First-principles data

compound & symmetry & system & functional & remark & result & lab value \\
\hline
hexagonal Re₄Os₅B & P6̄m2 & - & r²SCAN & - & volume per atom 14 A^3/atom & - \\
NiZrSe5 & Cmcm & - & r²SCAN+rVV10 & - & calculated band gap Eg 0.0 eV & - \\
cubic Ta₆WBi & Pm3̄ & - & r²SCAN & - & volumetric mass density 16.63 g/cm^3; cohesion energy 7.16 eV atom⁻¹; density of states at the Fermi level 0.667 per eV per atom & - \\
orthorhombic Zr₃Co & Cmcm & - & r²SCAN & - & K0 99 GPa & - \\
orthorhombic LaCuSiTe₄ & Ama2 & ISPIN = 1 & r²SCAN+rVV10 & - & volume per atom 30 A^3/atom & - \\
monoclinic VCu₃P₂ & P2₁/m & - & r²SCAN+rVV10 & - & maximum local moment m_max 1.78 μ_B; magnetisation μ0M 0.31 T; Fermi-level spin polarization magnitude 56 %; magnetic energy difference ΔE = E_other − EFM (lowest-energy other order) 16 meV per magnetic atom & - \\
tetragonal Cr₂TeO₆ & P4₂/mnm & - & r²SCAN+U & - & volumetric mass density 5.79 g/cm^3; energy relative to competing phases -124 meV atom⁻¹ & - \\
triclinic Y₅V₂O₁₂ & P1̄ & - & r²SCAN+U & - & volume per atom 13 A^3/atom & - \\
monoclinic Zr₃Se₇ & C2/m & - & r²SCAN+rVV10 & - & volumetric mass density 5.26 g/cm^3; cohesion energy 5.11 eV atom⁻¹ & - \\
tetragonal CoIr(112) slab & I4₁/amd & - & r²SCAN & - & vacuum work function 5.2 eV & - \\
L21 Fe₂HfSi & - & - & r²SCAN & - & volumetric mass density 10.55 g/cm^3; energy relative to competing phases 181 meV atom⁻¹; cohesion energy 5.44 eV atom⁻¹ & - \\
monoclinic CoPd₅Si₂ & P2₁/m & - & r²SCAN & - & volumetric mass density 9.48 g/cm^3; cohesion energy 4.79 eV atom⁻¹; density of states at the Fermi level 0.287 per eV per atom & - \\
hexagonal WBeB & P6̄2m & - & r²SCAN & - & formation energy from the elements -0.3 eV atom⁻¹ & - \\
trigonal BeSc₂GaZrN₅ & P3m1 & - & r²SCAN & - & volumetric mass density 4.95 g/cm^3; energy relative to competing phases 72 meV atom⁻¹; cohesion energy 5.99 eV atom⁻¹ & - \\
tetragonal Mn₃N & P4̄m2 & - & r²SCAN & - & maximum local moment m_max 3.36 μ_B; magnetisation μ0M 0.00 T; Fermi-level spin polarization magnitude 0.00 %; magnetic energy difference ΔE = E_other − EFM (lowest-energy other order) -222 meV per magnetic atom & - \\
Pd2S & P-421c & - & r²SCAN+rVV10 & - & formation energy from the elements -0.3 eV atom⁻¹ & - \\
monoclinic Na₂Mn₂Si₂O₇ & P2₁/c & - & r²SCAN+U & - & maximum local moment m_max 4.10 μ_B; magnetisation μ0M 0.00 T; magnetic energy difference ΔE = E_other − EFM (lowest-energy other order) -17 meV per magnetic atom & - \\
orthorhombic Y₄As₂Se₃ & Immm & - & r²SCAN+rVV10 & - & volume per atom 27 A^3/atom & - \\
Na2MnCoH6 & Fm-3m & - & r²SCAN & - & magnetization M 0.6 Bohr magnetons per atom & - \\
tistarite (dititanium trioxide) & - & - & r²SCAN & - & volumetric mass density 4.63 g/cm^3; energy relative to competing phases -21 meV atom⁻¹; cohesion energy 6.73 eV atom⁻¹ & density = 4.486 g/cm³ (298 K), cohesive energy = 6.7 eV per atom (heat of atomization of crystalline solid) \\
paraelectric barium aluminum oxide(101̄2) slab & - & - & r²SCAN & - & surface energy per unit area 1.5 J/m2 & - \\
Mg3Al3N5 & R3m & - & HSE & - & calculated Eg (direct) 2.80 eV; volumetric mass density 3.10 g/cm^3; energy relative to competing phases 118 meV atom⁻¹ & Mg3Al3N5 (hexagonal): density = 3.05 g/cm³ \\
tetragonal MnCuBi & P4/nmm & - & r²SCAN & - & maximum local moment m_max 4.16 μ_B; magnetisation μ0M 0.00 T; Fermi-level spin polarization magnitude 0.00 %; magnetic energy difference ΔE = E_other − EFM (lowest-energy other order) -7 meV per magnetic atom & - \\
triclinic Na₄CaCd₃Zr₂O₁₀ & P1̄ & gap: HSE06, wavelength: 589, thickness: 500 & r²SCAN with independent particles and HSE06's gap, at long wavelengths & - & static refractive index in the independent-particle approximation 1.92; IPA birefringence Δn(0) in the static limit 0.070 & - \\
rhombohedral In₅BiSb₃As & R3m & - & r²SCAN+rVV10 & - & volumetric mass density 5.99 g/cm^3; energy relative to competing phases 30 meV atom⁻¹; cohesion energy 2.89 eV atom⁻¹; density of states at the Fermi level 0.05 per eV per atom & - \\
monoclinic ScRuMoO₆ & P2₁/c & - & r²SCAN & the magnetic order is undecided & maximum local moment m_max 0.59 μ_B; magnetisation μ0M 0.12 T; magnetic energy difference ΔE = E_other − EFM (lowest-energy other order) 0.0 meV per magnetic atom & - \\
orthorhombic Sr₂InAlO₅ & Pbcm & - & r²SCAN & - & formation energy from the elements -2.8 eV atom⁻¹ & - \\
rhombohedral HgGeTe₂ & R3̄m & - & r²SCAN+rVV10 & - & volumetric mass density 8.21 g/cm^3; energy relative to competing phases 63 meV atom⁻¹; cohesion energy 2.50 eV atom⁻¹; density of states at the Fermi level 0.38 per eV per atom & - \\
orthorhombic Sc₆V₆C₂NH & Ima2 & double counting: fixed, bands: pbesol, kelvin: 600 & PBEsol+DMFT at 600 K with a fixed double counting & - & magnetic-ion contribution to the states at the poorer edge of the DMFT gap (0 if there is no gap or a wide band sets it) 0.00 % & - \\
triclinic Cu₂RuWO₆ & P1 & - & r²SCAN & - & volumetric mass density 7.76 g/cm^3; energy relative to competing phases 61 meV atom⁻¹; cohesion energy 5.29 eV atom⁻¹; density of states at the Fermi level 0.14 per eV per atom & - \\
monoclinic P₃O₇ & Cc & - & r²SCAN+rVV10 & - & magnetization M 0.0 Bohr magnetons per atom & - \\
orthorhombic NiFe₂O₄ (diiron nickel tetraoxide) & Ima2 & - & r²SCAN+U & - & calculated band gap Eg 1.9 eV & - \\